We ran MACE-MPA-0+D3(BJ) (machine-learned potential) on Na3Li5S4 (sodium lithium sulfide) (Pm, No. 6) (remark: doubtful: the cell and its end members may not have kept one structure) and found that its mixing enthalpy with respect to Pnma Li2S and Pnma Na2S is 42.84 meV per atom.